Formula, Symmetry, Case, Theory, Remark, Result, experimental value
PbS, Pm-3m, at 1.5 GPa, DFT (LDA), -, ⟨vF⟩ 5.974 10⁵ m/s, -
Ni₄ZrSb, F4̄3m, (001) plane strained biaxially by +1.2%, SOGGA, -, density of states within about 0.2 eV of the Fermi energy 0.643 states/eV per atom; spin polarisation near the Fermi level -33.34 %; highest spin magnetic moment among all atomic sites 0.247 μB, -
IrKSe₂, R3̄m, using the KIrS₂ cell parameters, GW (G₀W₀@HSE06), -, computed lowest direct bandgap 2.313 eV, -
C6H6In2F2O4, P-1, at 2 GPa, AK13, -, effective mass of electrons 1.45 m_e, -
Ge₅Si₄C, Imm2, (001) plane strained biaxially by -3%, GFN1-xTB (tight binding), -, density of states within about 0.2 eV of the Fermi energy 0.126 states/eV per atom, -
PdRhLa₂B₂N₂, C222, -, PET-OMat-S (machine-learned potential), -, formation enthalpy -1.10 eV/atom, -
TaSrNO₂, Pmc2₁, -, DFT-PBEsol, -, optical absorption threshold at 10 per micron 2.605 eV; real part of the complex refractive index at 589 nm 2.847; k at 589 nm 0.316; real part of the complex refractive index at 193 nm 1.689, -
Th3P4-type U₃Sb₄, -, (111) plane strained biaxially by +2.4%, MS1, -, highest spin magnetic moment among all atomic sites 2.207 μB, "unstrained U3Sb4 (Th3P4 type, I-43d): ordered moment 2.36 μB (for U, U5-6 sites, net moment along [001])"
C₂H₆Hg₂O₆S₂, C2/c, -, rVV10, -, volume 12.7 Å3/atom, -
TiMn4In, F-43m, -, DFT-HSE06, doubtful, computed bandgap energy 0.00 eV, -
Co₅Ge, P3̄m1, at 5 GPa, DFT-PBEsol, -, density of states within about 0.2 eV of the Fermi energy 1.399 states/eV per atom; spin polarisation near the Fermi level -65.75 %; highest spin magnetic moment among all atomic sites 1.637 μB, -
ordered Cd₀.₅Zn₀.₅O, P3m1, "ε_[11̄00] = -0.5%, uniaxial", PBEsol+D3, -, volume 13.8 Å3/atom, -